Computed values

[r2SCAN+rVV10//rev-vdW-DF2] adsorbed IrF6 on Ir(100) (remark: the same calculation in rev-vdW-DF2 missed its lab check on binding energies): ΔG_ads (harmonic approximation, 200 °C, 10 Pa) = -1.64 eV, ΔG_ads (harmonic approximation, 300 °C, 10 Pa) = -1.39 eV, ΔG_ads (harmonic approximation, 400 °C, 10 Pa) = -1.15 eV